DFT results

Compound, Symmetry, System, Functional, Result
MgZnO2, "Pmmn, no. 59", (100)-plane biaxial strain: -1.5%, DFT (r2SCAN), longest O bond length in the first coordination shell 2.148 Å; strain perpendicular to the (100) plane 1.012 %
Cs2KNaOI2, "Immm, no. 71", (001)-plane biaxial strain: -2.4%, DFT (r2SCAN), longest O bond length in the first coordination shell 2.364 Å; strain perpendicular to the (001) plane 0.910 %
beta-lead(II) oxide, -, (100)-plane biaxial strain: +1%, r2SCAN+rVV10, longest O bond length in the first coordination shell 2.483 Å; strain perpendicular to the (100) plane -0.531 %